Calculations on Ca2PtO4(1 0 0) surface (space group Pbam, orthorhombic) (5.7 Å thick layer) with vdW-DF-C09 (remark: doubtful: it includes the strain energy of another functional's geometry) yield a surface formation energy of 2.22 J/m^2.
Calculations on SrHN(1 1 0) surface (space group Cmcm, orthorhombic) (12.0 Å thick layer) with TM yield a surface formation energy of 0.63 J/m^2.
Calculations on Ra2Si(3 1 1) surface (space group Fm-3m, cubic) (9.7 Å thick layer) with HSE12s (remark: doubtful: it includes the strain energy of another functional's geometry) yield a surface formation energy of 0.38 J/m^2.
Calculations on Ag4Cu(0 0 1) surface (space group Cmcm, orthorhombic) (6.0 Å thick layer) with EAM (force field) yield a surface formation energy of 0.96 J/m^2.
With HISS+SOC, we obtain for Ti3MoSi4(1 1 0) surface (space group Cmc21, orthorhombic) (11.7 Å thick layer) (remark: doubtful: it includes the strain energy of another functional's geometry) a surface formation energy of 2.29 J/m^2.
Calculations on CaIrPtSi2(1 0 0) surface (space group P4/nmm, tetragonal) (8.2 Å thick layer) with PET-OMAD-S (machine-learned potential) yield a surface formation energy of 1.52 J/m^2.
Calculations on the (110) surface of Ag2O3 (space group Fdd2) (4.0 Å film) with DFT-PBEsol yield a surface formation energy of 1.50 J/m^2.
Calculations on the (110) surface of FeCo2Ni (space group P4mm) (7.0 Å film) with MEAM (force field) yield a surface formation energy of 2.08 J/m^2.